Computed values

compound  symmetry  functional  electron-phonon coupling λ in r2SCAN  lab value
ScMo2B4  Immm  linear response in r2SCAN  0.41  -
LiPb3  #221  linear response in r2SCAN  1.33  -
Na2PtH2  #139  linear response in r2SCAN  0.08  -
Ac3Ir  P-3m1  linear response in r2SCAN  0.77  -
Ac4Bi3Po  Pm-3m  linear response in r2SCAN  0.19  -
Sr2Rh3Ir2B4  #69  linear response in r2SCAN  0.82  -
CuPH  #129  linear response in r2SCAN  0.36  -
PtAu2  #139  linear response in r2SCAN  0.19  -
RuIrB4  #25  linear response in r2SCAN  2.76  -
ZrBeB  #194  linear response in r2SCAN  0.44  -
Ac2RuZn  Amm2  linear response in r2SCAN  0.95  -
LaMg2  #194  linear response in r2SCAN  0.83  -
ZrRuSb  #216  linear response in r2SCAN  0.86  -
Sc2PbC MAX phase  -  linear response in r2SCAN  0.34  -
AgCdAl8  #156  linear response in r2SCAN  0.42  -
Nb12AlGe2Te  Fm-3  linear response in r2SCAN  1.64  -
Pt2HgBi  #187  linear response in r2SCAN  0.37  -
TiN (titanium nitride)  -  linear response in r2SCAN  0.75  -
La2AcIn  #123  linear response in r2SCAN  2.36  -
Li2CuSi2  I41/amd  linear response in r2SCAN  0.29  -
LiPdH  #109  linear response in r2SCAN  0.54  -
Zr2Nb2MoAl  #63  linear response in r2SCAN  0.93  -
ScMgPd  #189  linear response in r2SCAN  0.67  -
rock-salt niobium carbide  #225  linear response in r2SCAN  1.00  electron–phonon coupling constant 0.61